- orthorhombic N4H16P4O12 (space group Cmce): r2SCAN+rVV10 B0 34 GPa
- cubic MoV3O6 (space group Ia-3): r2SCAN+U B0 212 GPa